Ga$_4$Se$_3$S (Pmc2$_1$) by HSE06+D3 -> calculated band gap 2.07 eV
Sc$_4$AlInN$_6$ (scandium aluminum indium nitride) (Cmmm) by DFT (LDA) -> calculated band gap 0.31 eV
clinopyroxene NaFeGe$_2$O$_6$(001) surface, 7.9 Å film by r²SCAN+rVV10 (remark: not the ground state; doubtful: the gap is so narrow that the bands may be crossed or inverted) -> calculated band gap 0.12 eV
SiSn(001) surface (I2$_1$3), 14.3 Å film, hydrogen-capped by DFT (r2SCAN) -> calculated band gap 0.00 eV
CdI2-type CaI$_2$ by HSE06+D3 -> calculated band gap 4.74 eV [measured: band gap 6.0 eV]
intermetallic Zr$_2$Pt$_2$GaBi(110) surface (I$\bar{4}$2d), 4.5 Å film by hybrid DFT (HSE06) -> calculated band gap 0.00 eV
CsCa$_2$O$_6$I (R3) by HSEsol -> calculated band gap 4.30 eV
intermetallic Ti$_3$Ta(100) surface (Imm2), 7.0 Å film by hybrid DFT (HSE06) -> calculated band gap 0.00 eV [measured: bulk Ti3Ta (phase not stated): band gap 0 eV (a metal, no gap)]